β-Si3N4(0001) with 6.0 OH and 6.0 NH per nm², N atom (in C16H40N4Ta, which has no bond to the surface; bonded to 2 C and Ta; one of 2 alike) of reacted Ta(NtBu)(NEt2)3 (turned into C16H40N4Ta (with H from the slab, with no bond to the surface)), coverage 0.67 per nm² / HSE06 ΔSCF on r2SCAN+rVV10 geometries (remark: its lab check passed, but had no case like this; the surface is metastable, as it has a lower form; other products may be lower) / N 1s binding energy (referenced to the vacuum level of the adsorbate-free surface, calibrated to one measured line): 404.01 eV / ΔE_B(N 1s) relative to the substrate line: 1.11 eV
non-crystalline In–Ga–Zn oxide with [In]:[Ga]:[Zn] = 3:1:2, O atom (bonded to 3 In and 1 Zn; 3.54 Å from the defect) at interstitial H (charge +1; as a hydroxyl; nearest metals In at 2.5 Å, Ga at 2.5 Å, In at 2.6 Å, In at 2.7 Å and Zn at 2.8 Å) / r2SCAN (remark: such values missed their lab check; a learned potential made the glass) / NQCC C_Q for ¹⁷O: -2.58 MHz / quadrupolar asymmetry parameter η_Q: 0.67
missing Si atom near the Al2O3/4H-SiC(0001) interface, 3.3 Å into 4H-SiC from interface 1 (Si face, (0001), 4H-SiC/Al2O3), site bonded to 4 C / HSE06 (remark: one site in one model; this method missed its lab check) / C-13 Fermi-contact coupling constant of the atom with the highest spin density, charge state -3: 131.0 MHz
glassy Ga2O3, O atom (bonded to 3 Ga at 1.85 to 2.03 Å), defect-free, melt-quenched sample 6 / HSE06 on r2SCAN geometries (remark: such values missed their lab check; a learned potential made the glass) / NQCC C_Q for ¹⁷O: 3.97 MHz
diffusion of Zr along the fcc Cu Σ5 (310)[001] symmetric tilt GB / PBEsol (remark: the same calculation in r2SCAN missed its lab check) / energy of Zr in the substitutional position above its ground-state configuration there: 0.00 eV / substitutional zirconium–copper vacancy pair energy relative to the most stable zirconium state there: 0.52 eV / Zr interstitial(cy) energy relative to the Zr ground-state configuration there: 0.24 eV
hexagonal La2O3 [P-3m1], Hf on La's site, net spin 0 μB at charge +1 and 1 μB at charge 0, in a metastable form at charge +1 / HISS (remark: a lower state was found; one charge is never the lowest (negative U); this method missed its lab check) / charge-state transition level (+/0) referenced to the VBM: 5.45 eV / charge-state transition level (+/0) under the CBM: 0.44 eV
H-covered GaN(0001)-(2×2) surface with N adatoms, reaction SiH2Cl2(g) + H* → SiH2Cl* + HCl(g) (exchange with a surface group; the molecule's Cl atom bonds to the surface group's H atom, and the rest of the molecule stays on the surface) at a surface N adatom, in-plane supercell area 1.05 nm² / r2SCAN+rVV10 (remark: not checked against measurements; a higher saddle may lie on the way; the saddle covers only a later part of the step; the saddle covers only part of the step; the saddle may be that of another motion) / energy barrier of the reverse surface reaction, from adsorbed products: 0.03 eV
HfZrO4 [Pc], N on O's site next to N on O's site, polar orthorhombic phase, Hf and Zr in alternate (001) planes, charge -1, spin 1/2, on the O site with 2 Hf and 1 Zr at a mean 2.11 Å and the O site with 2 Hf and 2 Zr at a mean 2.19 Å, about C1 symmetry, nucleus: O with 2 Zr at 2.02 to 2.22 Å and 1 Hf at 2.11 Å, 2.86 Å from the atom with the most spin / PBEsol on HSE06 geometries (remark: this charge is never the stable one) / ¹⁷O isotropic hyperfine coupling constant: -8.29 MHz / uniaxial hyperfine constant b of the oxygen-17 nucleus (A∥ = a + 2b): -4.18 MHz / site spin magnetisation (Voronoi-cell integration): 0.025 electrons
O-precovered Ru(0001) (0.25 ML, hcp sites, 2×2), Hf atom (bonded to 4 N, and to O of the surface) of intact adsorbed Hf(NEt2)4, surface coverage 0.57 nm⁻² / r2SCAN+rVV10 / minimum bond distance r_min(Hf–N): 2.06 Å / d_max(Hf–N): 2.11 Å / bond length between adsorbate Hf and surface O: 2.28 Å / z − z(top heavy atom of the adsorbate-free surface): 2.4 Å
alpha-alumina [R-3c], zirconium-on-aluminum substitution neighboring a zirconium-on-aluminum substitution, charge -1, spin 1/2, about Ci symmetry, nucleus: Al with 6 O at 1.83 to 2.11 Å, 2.77 Å from the atom with the most spin, mean of 2 alike / DD-PBE0 on HSE06 geometries (remark: the isotropic part lacks core polarization) / isotropic ²⁷Al HFCC: 5.15 MHz / ²⁷Al anisotropic hyperfine constant b (A∥ = a + 2b): 0.71 MHz
PZT 50/50 [R3m], gallium-on-titanium substitution / r2SCAN / number of unpaired electrons (q = +1): 0.0 / number of unpaired electrons (q = 0): 1 / number of unpaired electrons (q = -1): 0.0
InGaZnO4 (amorphous, quench rate = 3 K/ps), O atom (bonded to 1 In and 3 Zn at 1.95 to 2.12 Å), defect-free, melt-quenched sample 6 / r2SCAN (remark: such values missed their lab check; a learned potential made the glass) / NQCC C_Q for ¹⁷O: 1.76 MHz / quadrupolar asymmetry parameter η_Q: 0.89
a C dangling bond (backed by three Si) near the interface of SiO2 on the polar faces of 4H-SiC, 0.8 Å into the 4H-SiC from interface 2, the C face, (000-1), of 4H-SiC against SiO2, total charge 0, reaction: C-H + HCl → C-Cl + H2 / HISS + transition-state theory with a kT/h prefactor (remark: one path at one site in one model; the products have a lower arrangement; not checked against measurements) / log10 of the ZPE-corrected reverse rate constant in s⁻¹ at 125 °C: -7.4 / log10 of the ZPE-corrected reverse rate constant in s⁻¹ at 400 °C: 1.1
dissociation of adsorbed AlH(CH3)2 into adsorbed Al(CH3)2 and H on the O-covered, Al-terminated RuAl(100) surface (16.7 O nm⁻²), slab cell with a surface area of 1.07 nm² / rev-vdW-DF2 (remark: this method missed its lab check on clean surfaces' barriers; the surface itself rearranges; the layer rearranges into a lower form than its reference; an adsorbed state may be short-lived; the layer has a lower arrangement that the search missed; only an estimate, as no saddle converged) / E_TS − E(separately adsorbed products): 1.77 eV
scandium trialuminide [Pm-3m], Mo randomly substituted for Sc, Sc-site fraction 48%, overall site fraction 12.0/100 / r2SCAN on PBEsol geometries / approximate percentage of the projected density of states at E_F on Sc atoms: 22 % / approximate percentage of the projected density of states at E_F on Al atoms: 15 % / approximate percentage of the projected density of states at E_F on Mo atoms: 64 %
cubic zinc telluride, zinc divacancy, lowest-energy configuration for each charge state / HSE06 (remark: not checked against measurements) / E_f(strained) − E_f(unstrained) for q = -2 at E_F = E_VBM, hydrostatic ΔV/V_0 = -1.5%: -101 meV / E_f(strained) − E_f(unstrained) for q = -2 at E_F = E_VBM, hydrostatic ΔV/V_0 = +1.5%: 72 meV / ΔE_f at -2% biaxial strain in the (001) plane, lowest-energy defect orientation, q = -2, E_F = E_VBM: -390 meV / ΔE_f at +2% biaxial strain in the (001) plane, lowest-energy defect orientation, q = -2, E_F = E_VBM: -188 meV / formation enthalpy change of the defect in charge state -2 with uniaxial loading along [110] to -1% strain, preferred orientation, Fermi energy at the valence-band edge: -189 meV / formation enthalpy change of the defect in charge state -2 with uniaxial loading along [110] to +1% strain, preferred orientation, Fermi energy at the valence-band edge: -49 meV
CH3N(CH2)CHCH(O)N(CH3)CH3* dissociation to CH3N(CH)CHCH(O)N(CH3)CH3* + H* at the (0001) surface of cobalt / rev-vdW-DF2 (remark: not checked against measurements) / reaction energy with each species adsorbed separately: -0.24 eV
short-circuited Mo(110)/wurtzite Al0.67Sc0.33N(0001)/Mo(110) capacitor, 8 cation planes thick, ordered alloy with zigzag chains of the rarer cation, bcc Mo strained to fit the film, abrupt single-domain model, with Hf in place of all the outermost cations at its top interface, polarized away from the top interface / LDA on r2SCAN+rVV10 geometries (remark: the same calculation in HSE06 missed its lab check) / Schottky barrier for electrons Φ_Bn (P away from the contact): 0.71 eV / electron Schottky barrier height with polarization pointing toward the interface: 1.11 eV / hole Schottky barrier height with polarization pointing away from the interface: 2.07 eV / p-type Schottky barrier with polarisation pointing towards the interface: 1.67 eV
reaction TiCl3(O2CH)(g) + e⁻ → TiCl3⁻(g) + O2CH(g) / CCSD(T)//ωB97X-D3(BJ) (remark: not checked against measurements; some of this molecule's thresholds have a large triples correction) / thermochemical reaction threshold ΔE(0 K): 2.37 eV
polar Pca2₁ phase of Hf0.75Zr0.25O2 with 6.25 cat.% Ga and compensating vacancies on 1.56% of O sites, zero stress, one Hf23Zr7Ga2O63 SQS supercell, coherent switching path through the t-phase / HSE06 on r2SCAN+rVV10 geometries (remark: the tetragonal structure is distorted) / calculated electronic band gap (at the transition state): 5.31 eV
In2O3 (Ia-3) doped with selenium to 9.5×10²⁰ cm⁻³ (3.12% of the indium sites), uncharged dopants in a regular array, each next to 6 oxygen atoms, r2SCAN lattice as before doping, point symmetry 1 at the dopant, SOC ignored / HSE06 on r2SCAN geometries (remark: this method missed its lab check; another form is close in energy, and other methods may prefer it) / calculated Δ(E_C − E_V) of the pristine host with the same density n of jellium-compensated electrons: -0.108 eV / increase in the optical gap ΔE_g,opt (undoped host, equal electron density in jellium): 1.134 eV / conductivity effective mass of the undoped host with an equal electron concentration in jellium: 0.368 m₀ / unscreened ω_p of the jellium-compensated pristine host at equal electron concentration: 1.89 eV
2×1-reconstructed (100) face of silicon with one hydrogen atom chemisorbed on every dimer atom, band of the bend of SiH bonded to three Si (6 modes per cell) at the reacting site after the step Si-H* + Mo(NtBu)2(NMe2)2 → Si-Mo(NtBu)2(NMe2)* + HNMe2, 1.2 nm² per periodic cell / r2SCAN+rVV10 (remark: the product may have lower forms) / harmonic wave number of the lowest-energy mode in the band: 595 cm⁻¹ / ω_harm (highest mode of the band): 650 cm⁻¹
reaction Rh(MeCp)(chd)* → Rh(cyclo[C(CH2)CHCHCHCH])(chd)* + H* on Rh(211) precovered with 7.9 NH per nm², 1.78 nm² cell, chd: 1,3-cyclohexadiene / harmonic transition-state theory on RPBE//rev-vdW-DF2 (remark: may be too fast, as any rise to the separated fragments isn't counted) / log₁₀ of the reaction probability per gas-surface collision at 300 °C, without blocking by the layer: -26.3
niobium [Im-3m], one chlorine atom captured by a single vacancy, Cl in 5-fold Nb coordination / r2SCAN / lowest of the three local vibrational mode energies of Cl (host atoms fixed): 22 meV / Cl LVM energy (middle of 3 modes, fixed host): 25 meV / highest of the three localised-mode energies of chlorine (frozen host): 25 meV
amorphous In-Ga-Zn oxide (In:Ga:Zn = 1:2:1), O atom (bonded to 2 In, 1 Ga and 1 Zn; 3.12 Å from the defect) at an O vacancy holding one H (charge +1; as H on metal; the missing O was bonded to 2 Ga and 1 Zn; nearest metals Ga at 1.7 Å, Zn at 2.2 Å, Ga at 2.9 Å, Ga at 3.0 Å and Zn at 3.3 Å) / r2SCAN (remark: such values missed their lab check; a learned potential made the glass; includes a lasting rearrangement of the glass) / NQCC C_Q for ¹⁷O: 4.72 MHz / quadrupolar asymmetry parameter η_Q: 0.14
a-SiO2 (4.1 OH/nm²), band of the Si-O stretch of OH bonded to Si (2 modes per cell) at the reacting site before the step O-H* + (O)2Hf(NEtMe)2* → (O)3Hf(NEtMe)* + HNEtMe (earlier: Hf(NEtMe)4 binds at O-H and loses NEtMe as HNEtMe, then the grafted group loses NEtMe as HNEtMe to another O-H), 1.5 nm² per periodic cell / rev-vdW-DF2 (remark: one small patch, and a learned potential made the glass) / mean internuclear distance r of the bonds taking part in the stretch: 1.611 Å
interstitial B near the interface of HfO2/SiO2 on Si(001) (model 2), 0.0 Å into the amorphous SiO2 from interface 3, the second interface of SiO2 with HfO2, bonded to 2 O at charge +3, bonded to 2 Hf + 1 O at charge -1 / TASK (remark: one site in one model; one charge is only metastable; includes a wider rearrangement of the stack; the defect moves or rebonds away from this site; not converged with the cell's size; its depth differs with its charge; the same calculation in HSE06 missed its lab check) / energy of the +3/+1 charge transition level above the valence-band maximum of silicon: -0.82 eV / energy of the +2/+1 charge transition level above the valence-band maximum of silicon: -1.40 eV / energy of the +1/0 charge transition level above the valence-band maximum of silicon: 2.68 eV / energy of the +1/-1 charge transition level above the valence-band maximum of silicon: 1.97 eV
amorphous Ga-Zn oxide (Ga:Zn = 5:1), Ga atom (bonded to 4 O; 2.53 Å from the defect) at interstitial H (charge -1; as H on metal; nearest metals Ga at 1.5 Å, Zn at 2.1 Å, Ga at 2.5 Å, Ga at 2.8 Å and Ga at 2.9 Å) / r2SCAN (remark: not checked against measurements; a learned potential made the glass; usually not the lowest form at this charge; without the cell's charged background, about 0.2 eV higher per unit of positive charge; with the core hole its sign may differ) / initial-state gallium 1s core-electron binding energy minus its mean value in the film without defects: -0.14 eV / initial-state Ga 1s core-level binding energy shift relative to the same atom in the defect-free structure: 0.14 eV
platinum [Fm-3m], Co impurity on the (111) surface, substitutional Co in the topmost Pt layer midway between close-packed steps (type B, triangular microfacet), Co–Co spacing 8.3 Å in the step direction, unreconstructed vicinal (332) with 12.8 Å terraces / PBEsol / z − z(unrelaxed terrace): -0.18 Å / d_min(Co-Pt): 2.62 Å
initially bare Cu2O(111), after replacing 2.4 O per nm² by 2 Cl each, reaction O(surface) + Cl2(g) → 2 Cl(surface) + 1/2 O2(g), 1.24 nm² cell / r2SCAN+rVV10 (remark: not checked against measurements; a rebuilt layer, which a real surface needn't reach) / mean ΔE_rxn from zero up to this coverage: -2.18 eV
the reactant complex of the gas-phase oxidative addition Ru(PhEt) + PH3 → RuH(PhEt)(PH2), triplet; PhEt: ethylbenzene / ωB97X-D3(BJ) (ωB97X-V for some structures) / entropy difference ΔS vs. free reactants (298 K, 1 bar): -146.5 J/(mol K)
reaction 3 WOF4(g) + 3/4 (CH3)3CNH2(g) → W(s) + 2 WF6(g) + 3 CO(g) + 33/8 H2(g) + 3/8 N2(g) / rev-vdW-DF2 (remark: this method missed its lab check, putting depositions too far uphill) / ZPE-uncorrected reaction energy (electronic energies only): 7.66 eV / Gibbs free energy of reaction at 200 °C and 1 bar partial pressure of each gas: 3.14 eV / Gibbs free energy of reaction at 300 °C and 1 bar partial pressure of each gas: 2.40 eV / Gibbs free energy of reaction at 400 °C and 1 bar partial pressure of each gas: 1.66 eV